Calculated properties

At the SevenNet-0 (machine-learned potential) level, trigonal trigermanium tetranitride (Ge3N4) [P31c] (ε_[0001] = +3.6%, uniaxial) shows an E(ε) − E(0) of 11.34 meV/atom and a uniaxial stress (+ tensile, − compressive) of 7.815 GPa.

According to GFN1-xTB (tight binding), orthorhombic Ti4VCN4 [Immm] ((001)-plane biaxial strain: -0.5%) has an E(ε) − E(0) of 0.502 meV/atom and a mean in-plane stress σ∥ (positive = tensile) of -2.226 GPa.

According to SevenNet-l3i5 (machine-learned potential), monoclinic GeSn3Si2N8 [C2] ((001)-plane biaxial strain: +0.75%) has an E(ε) − E(0) of 1.269 meV/atom and a mean in-plane stress σ∥ (positive = tensile) of 2.098 GPa.

According to MACE-MPA-0 (machine-learned potential), GeSiO4 [I41md] (+0.5% uniaxial strain along [110]) has an E(ε) − E(0) of 0.165 meV/atom and a uniaxial stress (+ tensile, − compressive) of 1.184 GPa.

At the PET-MAD-S 1.6 (machine-learned potential) level, trigonal In3Ga5N4As4 [P3m1] (ε_[1-100] = -0.75%, uniaxial) shows an E(ε) − E(0) of 0.281 meV/atom and a uniaxial stress (+ tensile, − compressive) of -0.675 GPa.

At the DFT-PBEsol level, Cs2SnPbCl6 [P4/mmm] (-2% biaxial strain in the (001) plane) shows an E(ε) − E(0) of 7.026 meV/atom and a mean in-plane stress σ∥ (positive = tensile) of -1.509 GPa.

At the SevenNet-0 (machine-learned potential) level, monoclinic HfGe2SiO8 [Pm] ((001)-plane biaxial strain: -0.8%) shows an E(ε) − E(0) of 1.345 meV/atom and a mean in-plane stress σ∥ (positive = tensile) of -2.681 GPa.

According to DFT-PBE, CdHgSe2 [P3m1] (-2.4% uniaxial strain along [1-100]) has an E(ε) − E(0) of 2.084 meV/atom and a uniaxial stress (+ tensile, − compressive) of -0.890 GPa.

At the DFT-PBE level, trigonal Nb4BPTe2 [P-3m1] (+1.5% biaxial strain in (0001), no Poisson relaxation) (remark: doubtful) shows an E(ε) − E(0) of 6.127 meV/atom.

According to SevenNet-0 (machine-learned potential), ferroelectric lithium metaniobate (ε_[11-20] = +0.8%, uniaxial) has an E(ε) − E(0) of 0.264 meV/atom and a uniaxial stress (+ tensile, − compressive) of 0.955 GPa.

At the rSCAN level, a sheet of HfPtS4 (+1% biaxial strain in its plane) shows an E(ε) − E(0) of 1.756 meV/atom and a mean normal membrane stress (tension positive) of 0.892 N/m.

According to MACE-MPA-0 (machine-learned potential), tetragonal ZrTi4N5 [I4/m] (-4.5% axial strain along [100] at fixed cross-section) has an E(ε) − E(0) of 35.66 meV/atom and a uniaxial stress (+ tensile, − compressive) of -27.09 GPa.

At the PET-MAD-S 1.6 (machine-learned potential) level, monoclinic SnSi3CGe3 [Cm] (ε_[001] = +1.2%, uniaxial) shows an E(ε) − E(0) of 1.330 meV/atom and a uniaxial stress (+ tensile, − compressive) of 1.761 GPa.

At the DFT-PBE level, trigonal Cd2SeTe [P3m1] ((0001)-plane biaxial strain: +1.6%) shows an E(ε) − E(0) of 3.139 meV/atom and a mean in-plane stress σ∥ (positive = tensile) of 1.064 GPa.

According to DFT-PBEsol, hexagonal YSeH [P-6m2] (ε_[11-20] = +2.4%, uniaxial) has an E(ε) − E(0) of 4.202 meV/atom and a uniaxial stress (+ tensile, − compressive) of 3.742 GPa.

According to PW91, lanarkite (Pb2SO5) (+2% biaxial strain in (001), no Poisson relaxation) has an E(ε) − E(0) of 2.829 meV/atom and a mean in-plane stress σ∥ (positive = tensile) of 1.593 GPa.

At the PET-OMat-S (machine-learned potential) level, monoclinic Y3Sc2InN6 [Cm] (shear strain of +3% between the [100] and [010] directions) shows an E(ε) − E(0) of 3.364 meV/atom and a shear stress component of 2.696 GPa.

According to DFT (LDA), orthorhombic Cs2Sn2Br3I3 [Pmmm] ((001)-plane biaxial strain: +1.5%) (remark: doubtful) has an E(ε) − E(0) of 2.923 meV/atom.

At the PET-OMAD-S+D3(BJ) (machine-learned potential) level, monoclinic tungsten sulfide selenide (WSeS) [Cm] ((001)-plane biaxial strain: -2%) shows an E(ε) − E(0) of 13.54 meV/atom and a mean in-plane stress σ∥ (positive = tensile) of -6.224 GPa.

At the PET-OMAD-S (machine-learned potential) level, Ru4GeSi3 [R3] (+1% biaxial strain in the (0001) plane) shows an E(ε) − E(0) of 3.080 meV/atom and a mean in-plane stress σ∥ (positive = tensile) of 3.692 GPa.

According to SevenNet-l3i5 (machine-learned potential), MnRuAs [P-62m] (+1.5% biaxial strain in the (0001) plane) has an E(ε) − E(0) of 3.857 meV/atom and a mean in-plane stress σ∥ (positive = tensile) of 2.770 GPa.

According to EAM (force field), tetragonal copper dialuminide (CuAl2) [I4/mmm] ((001)-plane biaxial strain: +2.4%) has an E(ε) − E(0) of 8.320 meV/atom and a mean in-plane stress σ∥ (positive = tensile) of 4.124 GPa.

According to PET-MAD-S 1.6 (machine-learned potential), cubic hafnium(III) nitride (HfN) [F-43m] ((110)-plane biaxial strain: +2%) has an E(ε) − E(0) of 11.30 meV/atom and a mean in-plane stress σ∥ (positive = tensile) of 5.957 GPa.

At the MACE-MPA-0 (machine-learned potential) level, orthorhombic GeSi2O6 [C222] (ε_[001] = +1%, uniaxial) shows an E(ε) − E(0) of 0.381 meV/atom and a uniaxial stress (+ tensile, − compressive) of 0.826 GPa.